Computed values

* hexagonal TiRhAl (P6₃/mmc, no. 194): DFT-r2SCAN mean atoms-in-molecules (AIM) basin volume for Ti 10.6 Å3, mean atoms-in-molecules (AIM) basin volume for Rh 25.4 Å3, mean atoms-in-molecules (AIM) basin volume for Al 8.1 Å3